First-principles data

compound & symmetry & system & method & remark & result \\
\hline
hydrolysis of In(OH)$_{2}$(H$_{2}$O)–AsH$_{2}$ (a cluster mimicking InAs) at the In–As bond promoted by NH$_{3}$(aq) & - & 3 further explicit waters, etchant at 1 mol/L, a path on which the metal first binds the new group & ωB97M-V/C-PCM//B3LYP-D4 & this method missed its lab check; the metal has fewer neighbors than in many solids, so may react far more easily than its film; the metal may hold too few waters; ωB97M-V's barriers on metals are below measured ones & Gibbs free energy of activation ΔG‡ at 25 °C for the greatest climb from the reactants or any previously reached minimum 124.1 kJ mol⁻¹; decadic logarithm of the Eyring–Polanyi rate per bond in s⁻¹ at 25 °C with etchant at 1 mol dm⁻³ -8.9 \\
first intermediate in the aqueous cleavage of the Ge-N bond of Ge(OH)3-NHGeH3 (a cluster model of germanium oxynitride) by acid hydrolysis with H3O⁺ & - & 3 further explicit waters, etchant at 1 mol/L, associative path; at this point: adduct & ωB97M-V/SMD//B3LYP-D4 & - & Wiberg bond order (WBO) of the germanium–nitrogen bond to the leaving group 0.52; IAO charge on the central Ge atom 1.71 e; partial charge on the leaving nitrogen from intrinsic atomic orbital analysis -0.86 e \\
low-density a-InGaZnO$_{4}$ model with ρ = 4.75 g·cm⁻³ & - & O atom (bonded to 1 In and 2 Ga; 3.47 Å from the defect) at interstitial H (charge +1; as a hydroxyl; nearest metals Ga at 2.6 Å, In at 2.8 Å, Ga at 2.9 Å, Zn at 3.0 Å and Zn at 3.4 Å) & LAK on r²SCAN geometries & such values missed their lab check; a learned potential made the glass & ¹⁷O QCC (C_Q) 5.21 MHz \\
the aqueous cleavage of the Ge-O bond of GeF3-OGe(OH)3 (a cluster model of GeO2) by H2O2 (keeping its O-O bond) & - & 3 further explicit waters, etchant at 1 mol/L, associative path & ωB97M-V/SMD//B3LYP-D4 & this method missed its lab check; in ωB97M-V/SMD it lies below a neighboring minimum, so is no barrier from that side & ΔG of TS2 vs. separated reactants (H transfer, 25 °C) -5.2 kJ mol⁻¹; ΔG(TS4) vs. separated reactants (H transfer, 25 °C) -19.3 kJ mol⁻¹; Gibbs energy of the hydrogen-transfer transition state TS5 referenced to infinitely separated reactants at 25 °C -19.3 kJ mol⁻¹ \\
the reaction Ir(CH2CHCCH2)(Cp)* → Ir(Cp)* + CH2CHCCH2* on Ir(211) & - & - & RPBE//rev-vdW-DF2 & this method puts whole depositions too far uphill & ΔE$_{rxn}$ (species adsorbed separately) -0.49 eV \\
hydroxylated m-HfO$_{2}$($\bar{1}$11) slab with 2.3 singly coordinated and 2.3 bridge-bonded OH groups per nm² of surface & - & surface Hf atom (bonded to 6 O, and to Cl of the adsorbate; 1.6 Å below the adsorbate-free surface's top heavy atom; one of 2 alike) beside the adsorbed product of the step O-H* + TaCl5 → O-TaCl4* + HCl, coverage 0.76 per nm² & PBEsol ΔSCF on r²SCAN+rVV10 geometries & its lab check passed, but had no case like this; the product may have lower forms; less sure for a transition metal in a compound & ΔE$_{B}$(Hf 4f7/2) relative to the substrate line 0.20 eV \\
wurtzite AlN with Zn on 25% of the cation sites and Zr on 25% of the cation sites & - & stress-free, one quasi-random Al24Zn12Zr12N48 cell & LDA & - & ε$_{11}$^S (static, ⊥ c) 11.54; ε$_{33}$^S (static) 18.84 \\
electron-induced ion-pair dissociation of gaseous InH$_{3}$(PH$_{3}$) into PH$_{3}$⁺ and InH$_{3}$⁻ & - & - & CCSD(T)//ωB97X-D3(BJ) & not checked against measurements & thermochemical onset at 0 K 9.64 eV \\
hexagonal Al3 Y1 & P6$_{3}$/mmc & Y_Al-V_Al pair & r²SCAN & this method missed its lab check on diffusion in compounds & defect formation energy (effective), E$_{f}$^eff, for the on-stoichiometry crystal at 300 °C 3.63 eV \\
a single Cu adatom on Cu(111) with Pd in a quarter of its top layer & - & - & transition-state theory on RPBE with r²SCAN+rVV10's prefactor & not checked against measurements; the added element's arrangement is assumed; only a scale, as the barrier is under 3 kT & adatom hop rate per path along the easy diffusion direction at 250 °C 1.7e+11 s⁻¹; adatom hop rate per path along the easy diffusion direction at 400 °C 2.9e+11 s⁻¹ \\
hydroxylated monoclinic ZrO2(-111), with 4.5 bridging OH per nm² & - & reaction C2H3O2* + H2 → AcOH + H* at a full inhibitor layer of acetic acid (bound by AcOH + OH* → C2H3O2* + H2O; 4.5 per nm²), 1.33 nm² cell & rev-vdW-DF2//r²SCAN+rVV10 & r2SCAN+rVV10 missed its lab check on layers' densities and losses; an unconfirmed saddle & ΔE‡ (from the adsorbed state) 1.10 eV; transition-state energy relative to the separated reactants 0.92 eV \\
amorphous Si$_{3}$N$_{4}$ with 4.3 NH$_{2}$ and 4.3 NH per 100 Å² of surface & - & reaction N-H* + HfCl4 → N-HfCl3* + HCl at a full inhibitor layer of benzotriazole (bound by benzotriazole + NH2* → C6H4N3* + NH3; 3.4 per nm²), 1.16 nm² cell, gas at 10 Pa & transition-state theory on rev-vdW-DF2//r²SCAN+rVV10 & not checked against measurements; from a constrained structure, not a true saddle; its edge-sharing tetrahedra may be unusually reactive; one patch of a glass that a learned potential made; the slab has a lower form; with estimated vibrations & log10(r$_{net}$ / s⁻¹) per site at 150 °C, competing reactions neglected -19.3; log10(r$_{net}$ / s⁻¹) per site at 250 °C, competing reactions neglected -16.0; log10(r$_{net}$ / s⁻¹) per site at 350 °C, competing reactions neglected -13.7 \\